Within r2SCAN, monoclinic NbMnNi4 in C2/m is found to have an elastic stiffness C11 of 301 GPa, an elastic stiffness C12 of 156 GPa, an elastic stiffness C13 of 119 GPa, an elastic stiffness C22 of 263 GPa, an elastic stiffness C23 of 192 GPa and an elastic stiffness C33 of 246 GPa.